triclinic Na2Mg5(PO4)4 (P-1)
functional: DFT (r2SCAN)
modulus of rigidity (G): 56 GPa
Young's modulus of elasticity: 138 GPa

hexagonal KAu2Cd3 (P6/mmm)
functional: DFT (r2SCAN)
modulus of rigidity (G): 17 GPa
Young's modulus of elasticity: 44 GPa

tetragonal ScPt6Sb (P4/mmm)
functional: r2SCAN+rVV10
modulus of rigidity (G): 68 GPa
Young's modulus of elasticity: 186 GPa

NiFe2O4 (P4122)
functional: r2SCAN+U+rVV10
modulus of rigidity (G): 75 GPa
Young's modulus of elasticity: 199 GPa
experiment: NiFe2O4 (Fd-3m): Young's modulus 180 GPa; NiFe2O4 (trevorite, Fd-3m): shear modulus 71.3 GPa (ultrasonic)

orthorhombic Tb3Cu4Ge4 (Immm)
functional: DFT (r2SCAN)
modulus of rigidity (G): 74 GPa
Young's modulus of elasticity: 180 GPa

orthorhombic Zn2AlO2N (Cmc21)
functional: DFT (r2SCAN)
modulus of rigidity (G): 67 GPa
Young's modulus of elasticity: 177 GPa

orthorhombic Sb3AsS6 (Pmc21)
functional: r2SCAN+D4
modulus of rigidity (G): 16 GPa
Young's modulus of elasticity: 39 GPa

BiInSe3 (R3m)
functional: DFT (r2SCAN)
modulus of rigidity (G): 9 GPa
Young's modulus of elasticity: 25 GPa

tetragonal YHfSn (P4/nmm)
functional: DFT (r2SCAN)
modulus of rigidity (G): 42 GPa

hexagonal HfCo3B2 (P6/mmm)
functional: DFT (r2SCAN)
modulus of rigidity (G): 176 GPa
Young's modulus of elasticity: 434 GPa

cubic NiGaSn (F-43m)
functional: r2SCAN+rVV10
modulus of rigidity (G): 48 GPa
Young's modulus of elasticity: 126 GPa

tetragonal In2SiSe (I-42d)
functional: r2SCAN+rVV10
modulus of rigidity (G): 23 GPa
Young's modulus of elasticity: 60 GPa

Ba2GeSi3O10 (P21)
functional: r2SCAN+rVV10
modulus of rigidity (G): 34 GPa
Young's modulus of elasticity: 85 GPa

cubic Mo24GaSi7 (Im-3)
functional: DFT (r2SCAN)
modulus of rigidity (G): 140 GPa
Young's modulus of elasticity: 357 GPa

triclinic Gd2NCl3 (P-1)
functional: DFT (r2SCAN)
modulus of rigidity (G): 16 GPa
Young's modulus of elasticity: 41 GPa

tetragonal EuNi4As2 (P42/mnm)
functional: r2SCAN+rVV10
modulus of rigidity (G): 66 GPa
Young's modulus of elasticity: 171 GPa

orthorhombic Ta5Ru6Rh (Immm)
functional: DFT (r2SCAN)
modulus of rigidity (G): 104 GPa
Young's modulus of elasticity: 277 GPa

tetragonal ZrPd2 (I4/mmm)
functional: DFT (r2SCAN)
modulus of rigidity (G): 31 GPa
Young's modulus of elasticity: 87 GPa

GdFeNi4 (P-6m2)
functional: DFT (r2SCAN)
modulus of rigidity (G): 72 GPa
Young's modulus of elasticity: 186 GPa

triclinic WMo7(P2O7)8 (P-1)
functional: r2SCAN+U
modulus of rigidity (G): 47 GPa
Young's modulus of elasticity: 112 GPa

tetragonal Rh4Zn3Al (I4/mmm)
functional: DFT (r2SCAN)
modulus of rigidity (G): 95 GPa
Young's modulus of elasticity: 246 GPa

Sc3SiN (P4/mbm)
functional: DFT (r2SCAN)
modulus of rigidity (G): 77 GPa
Young's modulus of elasticity: 192 GPa

Zr6Ni16Si7 (Fm-3m)
functional: DFT (r2SCAN)
modulus of rigidity (G): 109 GPa
Young's modulus of elasticity: 278 GPa

monoclinic Ca2VO4 (P21/c)
functional: r2SCAN+U
modulus of rigidity (G): 35 GPa
Young's modulus of elasticity: 93 GPa

Bi2Ge2Se5 (P-3m1)
functional: DFT (r2SCAN)
modulus of rigidity (G): 19 GPa
Young's modulus of elasticity: 46 GPa

cubic Ag3AsS4 (P-43m)
functional: DFT (r2SCAN)
modulus of rigidity (G): 13 GPa
Young's modulus of elasticity: 35 GPa

tetragonal ThPSe (P4/nmm)
functional: DFT (r2SCAN)
modulus of rigidity (G): 44 GPa
Young's modulus of elasticity: 114 GPa

rhombohedral Pt2Tl3 (R-3c)
functional: DFT (r2SCAN)
modulus of rigidity (G): 13 GPa
Young's modulus of elasticity: 37 GPa

Sc8Ti9SnB36 (R-3m)
functional: DFT (r2SCAN)
modulus of rigidity (G): 224 GPa
Young's modulus of elasticity: 500 GPa

monoclinic Y2RuO6 (P21/c)
functional: r2SCAN+rVV10
modulus of rigidity (G): 49 GPa
Young's modulus of elasticity: 126 GPa

orthorhombic CoOs (Pmma)
functional: DFT (r2SCAN)
modulus of rigidity (G): 157 GPa
Young's modulus of elasticity: 400 GPa

monoclinic Li2Ba2HfS5 (C2/m)
functional: DFT (r2SCAN)
modulus of rigidity (G): 28 GPa
Young's modulus of elasticity: 69 GPa